Calculations on the point defect $\mathrm{Co_{Cu}}$ (12-fold site) in Ag$_5$Cu$_3$ in #12 (1 in 9) with BEEF-vdW yield a spin polarization P close to the Fermi level of -23.33 %, a net spin magnetization integrated over the cell of 1.66 Bohr magnetons and a maximum spin magnetic moment on a single atom of 1.622 Bohr magnetons.

Calculations on the point defect $\mathrm{Va_{V}}^{0}$ in LaV$_2$Si$_2$C in #123 (24-atom cell) with r2SCAN yield a spin polarization P close to the Fermi level of 13.33 %, a net spin magnetization integrated over the cell of 5.725 Bohr magnetons and a maximum spin magnetic moment on a single atom of 0.792 Bohr magnetons.

With r2SCAN, we obtain for Eu$_4$Zn$_7$CuGa$_8$ in #121 (remark: not the ground state) a spin polarization P close to the Fermi level of 72.01 %, a maximum spin magnetic moment on a single atom of 6.812 Bohr magnetons and an alloy formation enthalpy from the P4/nmm parent compounds EuCu$_2$Ga$_2$ and EuZn$_2$Ga$_2$ of 4.145 meV/atom.

With HSE06, we obtain for Fe substituting for Ni in Ta2Rh5Ni in Pbam (1 in 4) a spin polarization P close to the Fermi level of 4.95 % and a maximum spin magnetic moment on a single atom of 3.295 Bohr magnetons.